{"compound": "GaAlBi2", "space_group": "P-4m2", "system": "+1% uniaxial strain along [001]", "method": "DFT (LDA)", "volume [Å^3/atom]": 30.8}
{"compound": "monoclinic gadolinium palladium arsenide (GdPd4As6)", "space_group": "C2/c", "method": "PBE+U", "magnetic moment [μB per atom]": 0.65}
{"compound": "orthorhombic barium hafnium chromium oxide (BaHfCr2O7)", "space_group": "Imma", "method": "DFT (r2SCAN)", "magnetic moment [μB per atom]": 0.36}
{"compound": "trigonal BInSb2", "space_group": "P3m1", "method": "DFT (r2SCAN)", "volume [Å^3/atom]": 26.0}
{"compound": "orthorhombic LaO3Ti", "system": "+0.75% biaxial strain in the (001) plane", "method": "WC", "remark": "doubtful: the average over energy may be far from the value at the Fermi level itself, and can even change the other way", "mean density of states in a window of roughly ±0.4 eV centred on EF [states/eV per atom]": 0.430}
{"compound": "MoO3", "space_group": "Pm-3m", "method": "PET-OMat-S (machine-learned potential)", "remark": "without LO-TO splitting", "highest-frequency Γ mode without LO–TO splitting [cm^-1]": 522, "experiment": "MoO3 (Pnma): highest zone-centre phonon 996 cm⁻¹ (298 K, b_u Mo-O stretch, infrared)"}
{"compound": "TiCo2Al", "space_group": "P4/mmm", "system": "+1% biaxial strain in the (001) plane", "method": "DFT-PBE", "magnetic moment [μB per atom]": 0.24, "experiment": "unstrained TiCo2Al (Fm-3m): saturation moment per atom 0.177 μB (at 4.2 or 5 K)"}
{"compound": "monoclinic Ge7Si9", "space_group": "Pm", "system": "+2.4% biaxial strain in the (010) plane", "method": "DFT-PBEsol", "remark": "doubtful", "ΔE vs. the undeformed cell [meV/atom]": 14.03}